First-principles data

thenardite-type Cd2SiO4; r2SCAN; mean surface energy of the equilibrium shape 0.86 J/m²; share of the equilibrium shape on its main form of face 70 %; flatness of the equilibrium shape 1.22; elongation of the equilibrium shape 1.07; sphericity of the equilibrium shape 0.89; formation energy of a 5 nm particle -1.983 eV per atom
Ca2Ir2I (space group P-6m2, hexagonal), face: (0 0 1); r2SCAN; mean surface energy of the equilibrium shape 0.59 J/m²; share of the equilibrium shape on its main form of face 51 %; flatness of the equilibrium shape 3.11; elongation of the equilibrium shape 1; sphericity of the equilibrium shape 0.76; formation energy of a 5 nm particle -0.763 eV per atom
SrThN2 (space group R-3m); r2SCAN; mean surface energy of the equilibrium shape 0.74 J/m²; share of the equilibrium shape on its main form of face 100 %; flatness of the equilibrium shape 1; elongation of the equilibrium shape 1; sphericity of the equilibrium shape 0.81; formation energy of a 5 nm particle -1.409 eV per atom
LiAl(CO3)2 (space group R-3, rhombohedral); r2SCAN; mean surface energy of the equilibrium shape 0.60 J/m²; share of the equilibrium shape on its main form of face 51 %; flatness of the equilibrium shape 2.02; elongation of the equilibrium shape 1; sphericity of the equilibrium shape 0.84; formation energy of a 5 nm particle -2.050 eV per atom
LiTmS2 (space group P4/mmm, tetragonal); r2SCAN; mean surface energy of the equilibrium shape 0.55 J/m²; share of the equilibrium shape on its main form of face 60 %; flatness of the equilibrium shape 1; elongation of the equilibrium shape 2.07; sphericity of the equilibrium shape 0.84; formation energy of a 5 nm particle -1.960 eV per atom
KLaTi2O6 (space group Cmcm, orthorhombic); r2SCAN; mean surface energy of the equilibrium shape 0.46 J/m²; share of the equilibrium shape on its main form of face 69 %; flatness of the equilibrium shape 4.06; elongation of the equilibrium shape 1.08; sphericity of the equilibrium shape 0.65; formation energy of a 5 nm particle -3.237 eV per atom
Rb2ZrO3 (space group Cmc2_1, orthorhombic); r2SCAN; mean surface energy of the equilibrium shape 0.47 J/m²; flatness of the equilibrium shape 1
Tb5Al4C6H2 (space group R-3m, rhombohedral); r2SCAN; mean surface energy of the equilibrium shape 0.88 J/m²; share of the equilibrium shape on its main form of face 51 %; flatness of the equilibrium shape 2.45; elongation of the equilibrium shape 1; formation energy of a 5 nm particle -0.395 eV per atom
FePS (space group P2_1/c, monoclinic); r2SCAN; mean surface energy of the equilibrium shape 1.26 J/m²; share of the equilibrium shape on its main form of face 42 %; flatness of the equilibrium shape 1.56; elongation of the equilibrium shape 1.13; sphericity of the equilibrium shape 0.83; formation energy of a 5 nm particle -0.348 eV per atom
Li2HfN2 (space group P-3m1); r2SCAN; mean surface energy of the equilibrium shape 0.84 J/m²; share of the equilibrium shape on its main form of face 51 %; flatness of the equilibrium shape 2.27; elongation of the equilibrium shape 1; sphericity of the equilibrium shape 0.76; formation energy of a 5 nm particle -1.275 eV per atom
CaThSc2Si2 (space group P4/nmm, tetragonal); PBEsol; mean surface energy of the equilibrium shape 0.92 J/m²; share of the equilibrium shape on its main form of face 48 %; flatness of the equilibrium shape 2.1; elongation of the equilibrium shape 1; sphericity of the equilibrium shape 0.84; formation energy of a 5 nm particle -0.386 eV per atom
Dy2CrGeO8 (space group I-4m2, tetragonal); r2SCAN; mean surface energy of the equilibrium shape 0.87 J/m²; share of the equilibrium shape on its main form of face 75 %; flatness of the equilibrium shape 1